First-principles data

| crystal | space group | theory | formation energy referenced to the R3 phases of Na3MoO3F3 and Li3MoO3F3 [meV per atom] |
|---|---|---|---|
| NaLi2MoO3F3 | R3, no. 146 | r2SCAN | -0.619 |